Simulation summary

Fe migration by the vacancy mechanism in TiAl3 (space group I4/mmm) (on Al's site, paired with a vacancy of Al) was studied in RPBE on r2SCAN geometries (remark: the same calculation in r2SCAN missed its lab check; an upper bound), where its activation energy of diffusion at a fixed vacancy concentration equals 0.72 eV. Vacancy-mediated migration of Ni in Ta₂C (space group P3̄m1, No. 164) (on the Ta sublattice, in a pair with one Ta vacancy) was studied in RPBE on r2SCAN geometries (remark: the same calculation in r2SCAN missed its lab check), where its activation energy of diffusion at a fixed vacancy concentration equals 2.35 eV. Within PBEsol on r2SCAN geometries, vacancy-mediated migration of W in Al₃Sc (space group Pm3̄m, No. 221) (on the Al sublattice, in a pair with one Al vacancy) (remark: the same calculation in r2SCAN missed its lab check) is found to have an activation energy of diffusion at a fixed vacancy concentration of 2.05 eV. Within RPBE on r2SCAN geometries, Ag migration by the vacancy mechanism in NiAl (space group Pm-3m) (on Al's site, paired with a vacancy of Al) (remark: the same calculation in r2SCAN missed its lab check) is found to have an activation energy of diffusion at a fixed vacancy concentration of 1.71 eV. Within optB86b-vdW on r2SCAN geometries, Ni migration by the vacancy mechanism in TiC (space group Fm-3m) (on C's site, paired with a vacancy of C) (remark: the same calculation in r2SCAN missed its lab check) is found to have an activation energy of diffusion at a fixed vacancy concentration of 2.18 eV. Within PBEsol on r2SCAN geometries, Li migration by the vacancy mechanism in NiSi (space group Pnma) (on Si's site, paired with a vacancy of Si, axes b < a < c) (remark: the same calculation in r2SCAN missed its lab check) is found to have an activation energy of diffusion at a fixed vacancy concentration of 1.26 eV. Within RPBE on r2SCAN geometries, vacancy-mediated migration of Co in Ti₅Si₃ (space group P6₃/mcm, No. 193) (on the Ti sublattice, in a pair with one Ti vacancy) (remark: the same calculation in r2SCAN missed its lab check) is found to have an activation energy of diffusion at a fixed vacancy concentration of 2.39 eV. Within RPBE on r2SCAN geometries, Ru migration by the vacancy mechanism in NbC (space group Fm-3m) (on C's site, paired with a vacancy of C) (remark: the same calculation in r2SCAN missed its lab check; the ideal crystal is unstable in this method) is found to have an activation energy of diffusion at a fixed vacancy concentration of 2.17 eV. Vacancy-mediated migration of Al in MoSi₂ (space group I4/mmm, No. 139) (on the Si sublattice, in a pair with one Si vacancy) was studied in r2SCAN (remark: this method missed its lab check; may not be converged with the cell's size), where its activation energy of diffusion at a fixed vacancy concentration equals 0.77 eV. Vacancy-mediated migration of Na in ZrN (space group Fm3̄m, No. 225) (on the Zr sublattice, in a pair with one Zr vacancy) was studied in optB86b-vdW on r2SCAN geometries (remark: the same calculation in r2SCAN missed its lab check), where its activation energy of diffusion at a fixed vacancy concentration equals 3.90 eV. Vacancy-mediated migration of Si in CuAl₂ (space group I4/mcm, No. 140) (on the Al sublattice, in a pair with one Al vacancy) was studied in PBEsol on r2SCAN geometries (remark: the same calculation in r2SCAN missed its lab check; an upper bound), where its activation energy of diffusion at a fixed vacancy concentration equals 0.81 eV. Vacancy-mediated migration of Li in TiN (space group Fm3̄m, No. 225) (on the Ti sublattice, in a pair with one Ti vacancy) was studied in optB86b-vdW on r2SCAN geometries (remark: the same calculation in r2SCAN missed its lab check), where its activation energy of diffusion at a fixed vacancy concentration equals 3.40 eV. Ru migration by the vacancy mechanism in Nb2N (space group P-31m) (on Nb's site, paired with a vacancy of Nb) was studied in optB86b-vdW on r2SCAN geometries (remark: the same calculation in r2SCAN missed its lab check; a structure wasn't relaxed in its final electronic state), where its activation energy of diffusion at a fixed vacancy concentration equals 2.47 eV. Vacancy-mediated migration of Ru in MoN (space group Pnma, No. 62) (replacing molybdenum, paired with a molybdenum vacancy, with b < c < a) was studied in PBEsol on r2SCAN geometries (remark: the same calculation in r2SCAN missed its lab check; the perfect host can distort, which makes this less sure; a lower path may be missing), where its activation energy of diffusion at a fixed vacancy concentration equals 2.88 eV. Within optB86b-vdW on r2SCAN geometries, vacancy-mediated migration of Co in Ti₂AlC (space group P6₃/mmc, No. 194) (on the Al sublattice, in a pair with one Al vacancy) (remark: the same calculation in r2SCAN missed its lab check; a lower path may be missing) is found to have an activation energy of diffusion at a fixed vacancy concentration of 0.57 eV. Within optB86b-vdW on r2SCAN geometries, vacancy-mediated migration of Pt in HfN (space group Fm3̄m, No. 225) (on the N sublattice, in a pair with one N vacancy) (remark: the same calculation in r2SCAN missed its lab check) is found to have an activation energy of diffusion at a fixed vacancy concentration of 3.32 eV.